Computed values

Q: What does DFT (r2SCAN) give for the complex formed by a germanium atom occupying a silicon lattice site and an oxygen atom occupying a nitrogen lattice site in beta-Si3N4?
A: The metastable donor level (+/0) above Ev is 2.53 eV and the metastable acceptor level (0/-) above Ev is 2.04 eV.

Q: What does DFT (r2SCAN) give for the (0001) surface plane of barium aluminum germanide Ba10Al3Ge7 [P63/mcm] (terminated by half a plane of Ba, with 3 Ba beneath)?
A: The work function φ is 1.83 eV.